With r2SCAN, we obtain for Na3TbCl6 (R3) a volumetric mass density of 2.80 g/cm³ and an energy relative to competing phases of -4 meV per atom.
With a learned potential, harmonic, on a structure that the potential relaxed and DFT didn't, we obtain for hexagonal V3PTe3 (No. 176) (element: Te) a frequency of the softest zone-centre optic mode with a machine-learning interatomic potential (negative when imaginary) of 56 cm^-1, a maximum phonon frequency at Γ from a machine-learned interatomic potential (no NAC) of 391 cm^-1, a lowest phonon frequency at cell-doubling wavevectors from a machine-learning potential (negative if imaginary) of 32 cm^-1, a MLIP minimum phonon frequency ω_min (negative if imaginary, otherwise 0) of 0 cm^-1, a phonon ω_max (MLIP) of 396 cm^-1 and a first moment of the normalised phonon DOS from a machine-learned potential of 193 cm^-1.
With r2SCAN, we obtain for trigonal LuTiNbO6 (No. 143) an ion-clamped dielectric constant (r²SCAN) of 4.80.
With r2SCAN, averaged at 300 K, we obtain for orthorhombic Ta2Ni3S8 (No. 55) a ⟨mh*⟩ of 2.63 m_e.